Simulation summary

[DFT (r2SCAN)] Bi14MoO24 (space group I4/m): heat of formation = -1.3 eV per atom